Relaxed structures from a DFT study of these cases:
- tetrakis(dimethylamido)hafnium adsorbed on a full inhibitor layer of CF3C2H4SH (bound by CF3C2H4SH → C3H4SF3* + ½ H2; 5.7 per nm²) on bare Ru(0001)
- the reaction Hf(NMe2)4 → C8H23HfN4* + H* (by C-H scission; Hf(NMe2)4 = tetrakis(dimethylamido)hafnium) at a full inhibitor layer of CF3C2H4SH (bound by CF3C2H4SH → C3H4SF3* + ½ H2; 5.7 per nm²) on bare Ru(0001)
- the reaction Hf(NMe2)4 → Hf(NMe2)3* + NMe2* (Hf(NMe2)4 = tetrakis(dimethylamido)hafnium) at a full inhibitor layer of CF3C2H4SH (bound by CF3C2H4SH → C3H4SF3* + ½ H2; 5.7 per nm²) on bare Ru(0001)
- the reaction [C3H4F3S]* + Hf(NMe2)4 → NMe2* + [C3H4F3S]Hf(NMe2)3 (Hf(NMe2)4 = tetrakis(dimethylamido)hafnium) at a full inhibitor layer of CF3C2H4SH (bound by CF3C2H4SH → C3H4SF3* + ½ H2; 5.7 per nm²) on bare Ru(0001)
- tetrakis(dimethylamido)hafnium adsorbed on a full inhibitor layer of CF3C2H4SH (bound by CF3C2H4SH → C3H4SF3* + ½ H2; 5.7 per nm²), less one molecule per cell, on bare Ru(0001)
- the reaction Hf(NMe2)4 → C8H23HfN4* + H* (by C-H scission; Hf(NMe2)4 = tetrakis(dimethylamido)hafnium) at a full inhibitor layer of CF3C2H4SH (bound by CF3C2H4SH → C3H4SF3* + ½ H2; 5.7 per nm²), less one molecule per cell, on bare Ru(0001)
- the reaction [C3H4F3S]* + Hf(NMe2)4 → NMe2* + [C3H4F3S]Hf(NMe2)3 (Hf(NMe2)4 = tetrakis(dimethylamido)hafnium) at a full inhibitor layer of CF3C2H4SH (bound by CF3C2H4SH → C3H4SF3* + ½ H2; 5.7 per nm²), less one molecule per cell, on bare Ru(0001)
- the reaction Hf(NMe2)4 → Hf(NMe2)3* + NMe2* (Hf(NMe2)4 = tetrakis(dimethylamido)hafnium) at a full inhibitor layer of CF3C2H4SH (bound by CF3C2H4SH → C3H4SF3* + ½ H2; 5.7 per nm²), less one molecule per cell, on bare Ru(0001)

They can include metastable forms and reference structures, such as a clean host or a free molecule. Learned potentials proposed many of the starting structures, and made any amorphous part.

A slab (C35F27H60HfN4Ru100S9), relaxed in r2SCAN+rVV10 with the first 50 atoms held:
236
Lattice="13.485 0 0 -6.7425 11.6784 0 0 0 32.5" pbc="T T F"
Ru 0 1.557 6
Ru 2.697 1.557 6
Ru 5.394 1.557 6
Ru 8.091 1.557 6
Ru 10.788 1.557 6
Ru -1.349 3.893 6
Ru 1.348 3.893 6
Ru 4.045 3.893 6
Ru 6.742 3.893 6
Ru 9.439 3.893 6
Ru -2.697 6.229 6
Ru 0 6.229 6
Ru 2.697 6.229 6
Ru 5.394 6.229 6
Ru 8.091 6.229 6
Ru -4.046 8.564 6
Ru -1.349 8.564 6
Ru 1.348 8.564 6
Ru 4.045 8.564 6
Ru 6.742 8.564 6
Ru -5.394 10.9 6
Ru -2.697 10.9 6
Ru 0 10.9 6
Ru 2.697 10.9 6
Ru 5.394 10.9 6
Ru 1.348 0.779 8.126
Ru 4.045 0.779 8.126
Ru 6.742 0.779 8.126
Ru 9.439 0.779 8.126
Ru 12.136 0.779 8.126
Ru 0 3.114 8.126
Ru 2.697 3.114 8.126
Ru 5.394 3.114 8.126
Ru 8.091 3.114 8.126
Ru 10.788 3.114 8.126
Ru -1.349 5.45 8.126
Ru 1.348 5.45 8.126
Ru 4.045 5.45 8.126
Ru 6.742 5.45 8.126
Ru 9.439 5.45 8.126
Ru -2.697 7.786 8.126
Ru 0 7.786 8.126
Ru 2.697 7.786 8.126
Ru 5.394 7.786 8.126
Ru 8.091 7.786 8.126
Ru -4.046 10.121 8.126
Ru -1.349 10.121 8.126
Ru 1.348 10.121 8.126
Ru 4.045 10.121 8.126
Ru 6.742 10.121 8.126
Ru 0.01 1.559 10.232
Ru 5.401 1.562 10.226
Ru 10.793 1.556 10.248
Ru 4.055 3.899 10.246
Ru 9.44 3.897 10.236
Ru -2.703 6.221 10.24
Ru 0.012 6.235 10.239
Ru 2.706 6.235 10.225
Ru 8.092 6.225 10.232
Ru -1.335 8.575 10.244
Ru 6.746 8.562 10.234
Ru -5.402 10.904 10.248
Ru -2.682 10.903 10.239
Ru 5.4 10.906 10.244
Ru 2.7 1.562 10.259
Ru 8.097 1.551 10.261
Ru -1.349 3.879 10.252
Ru 1.356 3.892 10.255
Ru 6.742 3.886 10.256
Ru 5.391 6.229 10.254
Ru -4.054 8.559 10.251
Ru 1.364 8.579 10.266
Ru 4.043 8.567 10.27
Ru 0.019 10.908 10.25
Ru 2.671 10.884 10.291
Ru 1.362 0.791 12.331
Ru 4.023 0.757 12.29
Ru 6.736 0.795 12.305
Ru 9.488 0.791 12.33
Ru 12.137 0.774 12.28
Ru 0.031 3.104 12.324
Ru 2.704 3.116 12.315
Ru 5.409 3.113 12.327
Ru 8.076 3.112 12.326
Ru 10.786 3.119 12.313
Ru 1.318 5.439 12.287
Ru 6.743 5.446 12.266
Ru 9.432 5.446 12.304
Ru -1.322 5.451 12.296
Ru 4.052 5.455 12.316
Ru -2.754 7.749 12.293
Ru -0.022 7.781 12.318
Ru 2.715 7.765 12.33
Ru 5.38 7.766 12.326
Ru 8.099 7.759 12.317
Ru -4.024 10.132 12.298
Ru -1.355 10.084 12.32
Ru 4.088 10.142 12.326
Ru 6.749 10.097 12.304
Ru 1.379 10.144 12.654
S -1.477 8.489 14.034
S 2.712 0.072 14.109
S 10.915 0.094 14.146
S 9.495 3.946 14.065
S 4.256 4.027 14.129
S 0.035 4.647 14.09
S 6.828 8.594 14.05
S 1.908 8.521 14.324
S 0.219 11.475 14.319
H 12.92 0.76 15.327
H 6.145 4.909 15.331
H 4.07 8.885 15.42
H 1.952 4.941 15.497
H 8.817 0.81 15.562
C 11.861 0.852 15.577
H 7.351 1.807 15.563
H 3.076 1.867 15.629
H 11.593 1.911 15.55
C 5.085 4.837 15.588
C 9.833 4.844 15.649
H -2.579 5.049 15.62
H 4.666 5.843 15.641
H 9.294 5.789 15.574
H -5.014 9.269 15.616
H 4.421 0.71 15.661
C 3.333 0.808 15.692
C 7.733 0.791 15.69
C 0.882 5.058 15.679
C 3.029 8.994 15.726
C 7.397 9.108 15.729
H 0.667 6.117 15.841
C -1.383 9.021 15.787
H -1.963 9.943 15.84
H -0.329 9.27 15.919
H 2.828 10.047 15.924
H 6.917 10.068 15.917
H 7.577 7.143 16.633
H 0.778 3.158 16.715
H -1.326 7.041 16.683
H 1.626 0.122 16.826
H 5.333 3.07 16.818
H 8.334 3.857 16.85
C 4.832 4.039 16.85
H -0.706 4.106 16.811
C 0.384 4.172 16.805
H 3.057 7.11 16.817
H -2.915 7.814 16.751
H 5.993 7.892 16.841
C -1.841 7.997 16.805
C 7.064 8.092 16.8
C 2.713 0.126 16.895
C 11.5 0.182 16.889
H 9.907 3.059 16.877
C 9.41 4.029 16.851
C 2.649 8.118 16.912
H 5.122 10.833 16.931
H 6.199 0.029 17.012
C 7.283 0.161 16.999
H 10.422 0.152 17.039
H 3.766 3.858 16.99
H 1.564 8.021 16.986
H -3.696 10.771 16.992
H 0.984 10.854 17.142
F -0.066 0.997 18.023
F 6.643 4.999 18.039
C 12.069 0.899 18.086
C 9.745 4.743 18.136
C 5.31 4.76 18.083
C 3.065 0.822 18.185
C 7.61 0.966 18.229
F 2.571 2.082 18.221
F 7.045 2.195 18.189
F 11.61 2.168 18.178
C 0.785 4.71 18.155
F 4.72 5.972 18.213
F 9.203 5.984 18.16
C -1.523 8.498 18.198
C 7.479 8.599 18.161
F -4.659 8.737 18.242
C 3.099 8.661 18.243
F 4.404 0.938 18.347
F -2.405 4.917 18.28
F 2.124 4.878 18.257
F 4.439 8.816 18.312
F 8.939 1.169 18.379
F 0.239 5.926 18.383
F -0.189 8.664 18.364
F -2.077 9.711 18.432
F 6.967 9.823 18.42
F 2.57 9.885 18.49
F 0.403 3.904 19.148
F 7.096 7.785 19.144
F 2.587 0.173 19.249
F 11.766 0.28 19.228
F 5.059 4.072 19.197
F 9.308 4.089 19.212
F -1.948 7.672 19.153
F 2.733 7.863 19.25
F 7.173 0.363 19.339
H 9.309 7.104 20.402
H 0.812 9.598 20.565
H -3.645 9.545 20.832
H -0.655 5.897 21.028
H -0.811 10.057 21.095
C 0.192 9.801 21.448
H -1.291 4.305 21.462
C 9.415 6.936 21.48
H 9.784 5.919 21.631
H 0.402 4.71 21.803
C -0.622 5.113 21.796
H 8.406 7 21.916
H 2.112 7.984 21.9
C -3.612 9.262 21.894
H 0.614 10.691 21.939
N -3.171 7.894 22.08
N 0.154 8.664 22.339
H -4.616 9.426 22.313
H -2.934 9.962 22.399
C 1.483 8.265 22.757
N -1.009 5.637 23.092
Hf -1.438 7.621 23.092
H 2.002 9.076 23.29
H 1.438 7.4 23.427
H -1.654 3.801 23.907
C -0.972 4.634 24.127
H 0.035 4.202 24.24
H -3.78 7.659 25.014
N -1.743 8.165 25.032
H -1.263 5.067 25.085
H 0.229 8.792 25.394
C -3.026 8.06 25.695
C -0.729 8.706 25.911
H -3.38 9.04 26.049
H -1.002 9.709 26.273
H -2.975 7.399 26.572
H -0.58 8.072 26.797

A slab (C35F27H60HfN4Ru100S9), relaxed in r2SCAN+rVV10 with the first 50 atoms held:
236
Lattice="13.485 0 0 -6.7425 11.6784 0 0 0 32.5" pbc="T T F"
Ru 0 1.557 6
Ru 2.697 1.557 6
Ru 5.394 1.557 6
Ru 8.091 1.557 6
Ru 10.788 1.557 6
Ru -1.349 3.893 6
Ru 1.348 3.893 6
Ru 4.045 3.893 6
Ru 6.742 3.893 6
Ru 9.439 3.893 6
Ru -2.697 6.229 6
Ru 0 6.229 6
Ru 2.697 6.229 6
Ru 5.394 6.229 6
Ru 8.091 6.229 6
Ru -4.046 8.564 6
Ru -1.349 8.564 6
Ru 1.348 8.564 6
Ru 4.045 8.564 6
Ru 6.742 8.564 6
Ru -5.394 10.9 6
Ru -2.697 10.9 6
Ru 0 10.9 6
Ru 2.697 10.9 6
Ru 5.394 10.9 6
Ru 1.348 0.779 8.126
Ru 4.045 0.779 8.126
Ru 6.742 0.779 8.126
Ru 9.439 0.779 8.126
Ru 12.136 0.779 8.126
Ru 0 3.114 8.126
Ru 2.697 3.114 8.126
Ru 5.394 3.114 8.126
Ru 8.091 3.114 8.126
Ru 10.788 3.114 8.126
Ru -1.349 5.45 8.126
Ru 1.348 5.45 8.126
Ru 4.045 5.45 8.126
Ru 6.742 5.45 8.126
Ru 9.439 5.45 8.126
Ru -2.697 7.786 8.126
Ru 0 7.786 8.126
Ru 2.697 7.786 8.126
Ru 5.394 7.786 8.126
Ru 8.091 7.786 8.126
Ru -4.046 10.121 8.126
Ru -1.349 10.121 8.126
Ru 1.348 10.121 8.126
Ru 4.045 10.121 8.126
Ru 6.742 10.121 8.126
Ru 0.01 1.559 10.231
Ru 5.401 1.562 10.226
Ru 10.794 1.555 10.248
Ru 4.055 3.898 10.246
Ru 9.439 3.897 10.236
Ru -2.703 6.221 10.24
Ru 0.012 6.235 10.241
Ru 2.706 6.235 10.226
Ru 8.093 6.225 10.232
Ru -1.335 8.574 10.244
Ru 6.746 8.561 10.234
Ru -5.402 10.903 10.248
Ru -2.682 10.903 10.239
Ru 5.399 10.906 10.243
Ru 2.7 1.562 10.259
Ru 8.097 1.551 10.262
Ru -1.349 3.879 10.252
Ru 1.356 3.893 10.255
Ru 6.742 3.886 10.256
Ru 5.391 6.228 10.254
Ru -4.054 8.559 10.251
Ru 1.364 8.578 10.266
Ru 4.042 8.567 10.269
Ru 0.019 10.908 10.25
Ru 2.671 10.884 10.291
Ru 1.361 0.791 12.33
Ru 4.023 0.758 12.29
Ru 6.735 0.794 12.304
Ru 9.488 0.791 12.33
Ru 12.138 0.774 12.28
Ru 0.031 3.104 12.324
Ru 2.701 3.115 12.314
Ru 5.409 3.113 12.328
Ru 8.075 3.112 12.327
Ru 10.785 3.118 12.313
Ru 1.319 5.439 12.288
Ru 6.743 5.446 12.266
Ru 9.432 5.446 12.304
Ru -1.322 5.451 12.296
Ru 4.052 5.454 12.316
Ru -2.754 7.749 12.294
Ru -0.023 7.781 12.319
Ru 2.715 7.766 12.331
Ru 5.378 7.765 12.326
Ru 8.1 7.759 12.318
Ru -4.024 10.132 12.298
Ru -1.354 10.084 12.319
Ru 4.088 10.142 12.326
Ru 6.748 10.096 12.303
Ru 1.378 10.143 12.655
S -1.477 8.493 14.034
S 6.821 8.59 14.046
S 2.708 0.073 14.11
S 10.916 0.091 14.145
S 9.495 3.945 14.064
S 4.255 4.027 14.13
S 0.035 4.647 14.093
S 1.906 8.518 14.326
S 0.221 11.476 14.319
H 12.922 0.744 15.33
H 6.141 4.912 15.337
H 4.066 8.879 15.426
H 1.949 4.939 15.506
H 8.82 0.815 15.556
C 11.864 0.841 15.578
H 7.355 1.811 15.557
H 3.056 1.873 15.629
H 11.602 1.902 15.554
C 5.08 4.839 15.591
C 9.828 4.846 15.646
H -2.585 5.06 15.615
H 4.661 5.846 15.642
H 9.281 5.786 15.572
H -5.041 9.281 15.622
H 4.412 0.728 15.661
C 3.324 0.816 15.692
C 7.737 0.796 15.685
C 0.879 5.057 15.685
C 3.024 8.992 15.73
C 7.372 9.106 15.728
H 0.665 6.116 15.845
C -1.379 9.027 15.787
H -1.951 9.955 15.836
H -0.323 9.267 15.921
H 2.827 10.046 15.925
H 6.879 10.06 15.918
H 7.556 7.134 16.615
H 0.771 3.16 16.728
H -1.336 7.053 16.692
H -2.924 7.827 16.735
H 1.624 0.118 16.831
H 5.321 3.071 16.82
C 9.416 4.028 16.85
H -0.713 4.108 16.813
C 0.376 4.175 16.812
H 3.043 7.109 16.824
H 5.976 7.886 16.849
C -1.851 8.009 16.804
C 7.047 8.083 16.796
C 2.712 0.129 16.896
C 11.498 0.171 16.888
H 9.921 3.062 16.874
H 8.341 3.847 16.85
C 4.824 4.042 16.852
C 2.642 8.119 16.919
H 5.114 10.82 16.93
H 6.206 0.037 17.013
H 10.419 0.145 17.035
C 7.29 0.168 16.997
H 3.757 3.866 16.993
H 1.556 8.028 16.996
H -3.692 10.775 16.987
H 0.992 10.861 17.139
F -0.069 0.975 18.031
F 6.638 4.996 18.04
C 12.066 0.882 18.089
C 9.748 4.744 18.133
C 5.306 4.76 18.085
C 3.066 0.822 18.187
C 7.623 0.976 18.222
F 2.562 2.078 18.232
F 7.048 2.2 18.188
F 11.612 2.153 18.186
C 0.771 4.716 18.163
F 4.718 5.972 18.219
F 9.203 5.984 18.153
C -1.551 8.514 18.199
C 7.487 8.582 18.151
F -4.649 8.725 18.197
C 3.098 8.661 18.248
F 4.405 0.948 18.343
F -2.402 4.921 18.278
F 2.11 4.878 18.273
F 4.439 8.82 18.311
F 8.951 1.189 18.361
F 0.232 5.938 18.381
F -0.218 8.659 18.39
F -2.092 9.733 18.422
F 6.978 9.802 18.43
F 2.569 9.885 18.498
F -2.006 7.695 19.147
F 7.135 7.762 19.14
F 11.756 0.259 19.227
F 0.378 3.919 19.158
F 5.056 4.07 19.199
F 9.313 4.093 19.212
F 2.599 0.165 19.251
F 7.202 0.37 19.338
F 2.74 7.862 19.256
H 9.344 6.796 20.493
H 0.752 9.709 20.52
H -4.041 9.295 20.595
H -0.873 6.366 20.975
H 0.969 8.156 21.34
H 0.59 5.544 21.533
C 0.806 9.224 21.503
H -0.886 11.357 21.487
H -0.977 4.713 21.586
C 9.41 6.78 21.588
C -0.481 5.683 21.741
C -4.033 9.179 21.687
H 9.931 5.867 21.885
H 8.381 6.722 21.972
H -5.077 9.219 22.032
H 1.698 9.626 22.009
N -3.386 7.948 22.094
H -3.515 10.05 22.102
N -0.394 9.453 22.277
C -0.662 10.865 22.445
H 0.202 11.389 22.883
N -0.716 6.206 23.074
Hf -1.619 8.015 23.093
H -1.513 11.025 23.114
H 0.835 5.131 24.026
H -0.749 4.342 24.064
C -0.246 5.318 24.111
H -4.106 8.861 24.94
N -2.032 8.62 24.986
H -0.439 5.745 25.097
H 0.043 8.516 25.334
C -3.269 9.003 25.624
C -0.882 8.8 25.851
H -3.254 10.058 25.938
H -0.769 9.847 26.169
H -3.462 8.402 26.525
H -0.953 8.183 26.759

A slab (C32F24H56HfN4Ru100S8), relaxed in r2SCAN+rVV10 with the first 50 atoms held:
225
Lattice="13.485 0 0 -6.7425 11.6784 0 0 0 32.5" pbc="T T F"
Ru 0 1.557 6
Ru 2.697 1.557 6
Ru 5.394 1.557 6
Ru 8.091 1.557 6
Ru 10.788 1.557 6
Ru -1.349 3.893 6
Ru 1.348 3.893 6
Ru 4.045 3.893 6
Ru 6.742 3.893 6
Ru 9.439 3.893 6
Ru -2.697 6.229 6
Ru 0 6.229 6
Ru 2.697 6.229 6
Ru 5.394 6.229 6
Ru 8.091 6.229 6
Ru -4.046 8.564 6
Ru -1.349 8.564 6
Ru 1.348 8.564 6
Ru 4.045 8.564 6
Ru 6.742 8.564 6
Ru -5.394 10.9 6
Ru -2.697 10.9 6
Ru 0 10.9 6
Ru 2.697 10.9 6
Ru 5.394 10.9 6
Ru 1.348 0.779 8.126
Ru 4.045 0.779 8.126
Ru 6.742 0.779 8.126
Ru 9.439 0.779 8.126
Ru 12.136 0.779 8.126
Ru 0 3.114 8.126
Ru 2.697 3.114 8.126
Ru 5.394 3.114 8.126
Ru 8.091 3.114 8.126
Ru 10.788 3.114 8.126
Ru -1.349 5.45 8.126
Ru 1.348 5.45 8.126
Ru 4.045 5.45 8.126
Ru 6.742 5.45 8.126
Ru 9.439 5.45 8.126
Ru -2.697 7.786 8.126
Ru 0 7.786 8.126
Ru 2.697 7.786 8.126
Ru 5.394 7.786 8.126
Ru 8.091 7.786 8.126
Ru -4.046 10.121 8.126
Ru -1.349 10.121 8.126
Ru 1.348 10.121 8.126
Ru 4.045 10.121 8.126
Ru 6.742 10.121 8.126
Ru 8.092 1.549 10.246
Ru 0.001 1.559 10.232
Ru -1.354 3.889 10.249
Ru 4.049 3.894 10.239
Ru 6.744 3.89 10.248
Ru 9.438 3.898 10.233
Ru -2.7 6.237 10.243
Ru 0.005 6.232 10.249
Ru 2.713 6.222 10.235
Ru 6.746 8.559 10.233
Ru -5.396 10.9 10.241
Ru -2.69 10.894 10.247
Ru 0.011 10.901 10.227
Ru 5.397 10.909 10.246
Ru 2.691 1.559 10.251
Ru 5.399 1.555 10.251
Ru 10.792 1.559 10.254
Ru 1.349 3.883 10.251
Ru 5.396 6.229 10.252
Ru 8.097 6.229 10.265
Ru -4.038 8.553 10.256
Ru -1.34 8.56 10.262
Ru 1.358 8.579 10.257
Ru 4.052 8.565 10.257
Ru 2.664 10.881 10.287
Ru 1.348 0.778 12.321
Ru 3.991 0.752 12.305
Ru 6.744 0.824 12.315
Ru 9.48 0.787 12.327
Ru 12.124 0.767 12.295
Ru 0.005 3.098 12.324
Ru 2.712 3.117 12.325
Ru 5.427 3.103 12.325
Ru 8.083 3.114 12.312
Ru 10.789 3.114 12.313
Ru 1.326 5.433 12.293
Ru 6.747 5.445 12.277
Ru -1.324 5.488 12.324
Ru 4.054 5.476 12.326
Ru 9.452 5.494 12.337
Ru -2.694 7.775 12.295
Ru -0.041 7.774 12.311
Ru 2.721 7.755 12.301
Ru 5.386 7.767 12.333
Ru 8.126 7.771 12.342
Ru -3.997 10.091 12.313
Ru -1.368 10.092 12.321
Ru 4.072 10.133 12.311
Ru 6.744 10.121 12.293
Ru 1.366 10.069 12.586
S 4.081 3.918 14.021
S 9.406 3.908 14.013
S 6.753 8.613 14.004
S -0.176 11.038 14.02
S 2.622 0.037 14.106
S 10.821 0.131 14.148
S 0.006 4.7 14.057
S 1.738 8.427 14.233
H 11.413 2.131 15.33
H 6.931 3.103 15.393
H 3.816 8.806 15.375
H 12.688 0.911 15.455
C 11.614 1.08 15.544
H 2.603 1.942 15.467
H 8.089 1.802 15.595
C 2.785 9.028 15.648
C 2.946 0.932 15.683
H -2.121 9.663 15.694
H 2.667 10.111 15.678
H 4.026 0.941 15.828
C 8.937 3.786 15.795
C 0.333 5.058 15.835
H -0.664 8.69 15.803
C 6.784 8.841 15.834
C 3.969 4.002 15.86
H 0.995 5.925 15.851
H 4.243 6.145 15.93
H 7.235 6.725 15.898
C -0.304 10.822 15.857
C 7.807 2.791 15.97
F -3.962 8.044 15.987
H 7.43 9.704 16.004
H 2.905 3.964 16.085
H 8.649 4.79 16.102
H 5.767 9.107 16.122
H 5.979 0.059 16.23
H 0.857 4.183 16.224
C -1.142 9.599 16.178
H 4.443 3.104 16.256
H -1.463 6.201 16.263
H 0.708 10.759 16.259
H 9.826 3.497 16.355
C 4.59 5.246 16.45
H 5.678 5.216 16.385
H -1.631 4.457 16.489
C -0.949 5.3 16.606
C 7.276 7.596 16.56
H 1.145 0.324 16.714
C 2.224 0.345 16.877
C 11.054 0.608 16.87
H 9.965 0.678 16.893
C 2.352 8.364 16.938
H 2.658 7.323 16.981
C 8.697 7.751 17.015
H 1.27 8.376 17.051
H -4.178 11.012 17.1
H 4.578 11.245 17.054
C 7.417 2.668 17.419
H 6.674 7.388 17.446
F 6.266 1.974 17.564
F 9.163 6.631 17.596
C -1.366 9.441 17.662
C 4.215 5.342 17.911
F -1.993 8.289 17.944
F -4.673 8.752 17.913
C 11.571 1.4 18.041
F 1.965 2.437 17.959
F 11.191 2.699 17.983
F 7.219 3.876 17.98
C 2.469 1.189 18.107
F -0.567 1.397 18.088
C -0.661 5.443 18.082
F 2.874 5.413 18.077
F 4.264 9.154 18.107
F 8.35 2.035 18.153
C 2.907 9.055 18.155
F -2.116 10.443 18.164
F 0.132 6.512 18.328
F 2.445 10.322 18.26
F 3.785 1.343 18.359
F -0.213 9.44 18.361
F 4.738 6.445 18.484
F 4.635 4.284 18.611
F -0.019 4.369 18.575
F -1.786 5.602 18.793
F 1.912 0.655 19.199
F 11.128 0.915 19.206
F 2.595 8.421 19.285
H 6.938 0.045 19.481
H 9.226 4.368 19.47
H 7.192 5.774 19.636
H 5.554 0.669 20.391
H 9.184 0.137 20.496
C 6.532 0.195 20.493
H 4.828 2.807 20.503
C 9.178 4.248 20.562
C 7.218 5.617 20.726
H 9.614 3.27 20.799
H -0.369 10.871 20.92
H 9.832 5.018 20.998
N 7.822 4.349 21.063
H 6.193 5.668 21.097
H 3.655 3.9 21.234
H 7.78 6.461 21.155
N 7.425 0.986 21.306
C 4.242 2.987 21.413
C 8.703 0.323 21.465
H 3.535 2.149 21.511
H 1.849 11.025 21.963
H 9.387 0.926 22.07
Hf 7.073 2.815 22.181
N 5.11 3.112 22.566
H 3.813 4.315 23.72
H 9.312 4.56 23.68
C 4.381 3.375 23.785
N 8.12 2.859 23.913
H 3.659 2.576 24.007
H 7.095 1.092 24.425
C 9.147 3.752 24.395
H 10.103 3.228 24.546
H 5.069 3.456 24.628
C 7.865 1.762 24.826
H 8.767 1.155 24.999
H 8.871 4.203 25.359
H 7.513 2.117 25.805
